{"compound": "MgLa2ZrO6", "space_group": "R3", "method": "optB86b-vdW", "remark": "doubtful", "theoretical energy band gap [eV]": 4.19}
{"compound": "Pb3Zn2SeSTe3", "space_group": "Cm", "method": "PBEsol", "theoretical energy band gap [eV]": 0.42}
{"compound": "InSnSb", "space_group": "P6_3mc", "method": "HSEsol+SOC", "theoretical energy band gap [eV]": 0.00}
{"compound": "CaBiO3", "space_group": "R3", "system": "at p = 15 GPa", "method": "HSE06", "theoretical energy band gap [eV]": 3.47}
{"compound": "NaLiBe2P2", "space_group": "P-3m1", "method": "HSE12", "theoretical energy band gap [eV]": 2.49}
{"compound": "TiRhAl2", "space_group": "P4/mmm", "system": "in the unit cell of TiAgAl2", "method": "PBEsol", "theoretical energy band gap [eV]": 0.00}
{"compound": "Zr3Bi2", "space_group": "R-3m", "system": "in the unit cell of Ti3Bi2", "method": "r2SCAN+rVV10", "theoretical energy band gap [eV]": 0.00}
{"compound": "NbO", "space_group": "Pm-3m", "system": "-0.5% axial strain in the [111] direction", "method": "HSE06", "theoretical energy band gap [eV]": 0.00, "observed": "unstrained NbO (NaCl type, Pm-3m): band gap 0 eV (a metal, no gap)"}
{"compound": "BaPbS2", "space_group": "Pm", "method": "HSEsol", "theoretical energy band gap [eV]": 1.71}
{"compound": "AlB3PAs3", "space_group": "Pm", "method": "LDA", "theoretical energy band gap [eV]": 0.00}
{"compound": "L12 Pt3Ag", "system": "+2% axial strain in the [110] direction", "method": "HSE06", "theoretical energy band gap [eV]": 0.00}
{"compound": "Ba2CN2O", "space_group": "R-3m", "method": "SCAN", "theoretical energy band gap [eV]": 3.23}
{"compound": "Cu2O", "space_group": "Fm-3m", "method": "HSE06", "theoretical energy band gap [eV]": 0.00, "observed": "Cu2O (phase not stated): band gap 2.0 eV (298 K, bulk, approximate value)"}
{"compound": "Na3SH", "space_group": "Pm-3m", "method": "DD-RSH-CAM", "theoretical energy band gap [eV]": 5.27}
{"compound": "Na2ScSbS4", "space_group": "P2/m", "system": "in the unit cell of Na2ScSbSe4", "method": "HSE06", "theoretical energy band gap [eV]": 2.08}
{"compound": "Cd6SeSTe4", "space_group": "C2", "method": "optPBE-vdW", "theoretical energy band gap [eV]": 0.00}